Calculated properties

Ag2MnV3O8 in R3m was studied in PBE (remark: not the ground state), where its formation energy per atom equals -1.66 eV per atom.

Within PBE, trigonal LiNiSn₂ in #164 is found to have a formation energy per atom of -0.24 eV per atom.

hexagonal Pt₆GeSi₂ in #189 was studied in AM05 (remark: doubtful: it includes the strain energy of another functional's geometry), where its formation energy per atom equals -0.56 eV per atom.

Within LDA, cubic RuFe in #221 is found to have a formation energy per atom of 0.24 eV per atom.